{"compound": "Lu₂Al₂GaN₅", "space_group": "R3̄m", "method": "GGA-PBEsol", "remark": "without LO-TO splitting", "highest phonon wavenumber at q = 0 (without LO–TO splitting) [1/cm]": 706}